Simulation summary

1. monoclinic TiSnS2Se2 [P2/m], (100) in-plane biaxial strain of -3%: optB88-vdW cell volume per atom 22.8 Å^3/atom
2. monoclinic K-Sc-Ga compound KScGa8 [C2/m]: DFT-PBEsol cell volume per atom 19.7 Å^3/atom